When ordered Ge0.5Sn0.25Si0.25N in I-4, #82 is calculated with PET-OMAD-S (machine-learned potential), the formation energy per atom is 0.10 eV/atom.

We ran GGA-PBE on TiNbRu4Al2 in R-3m and found that its formation energy per atom is -0.70 eV/atom.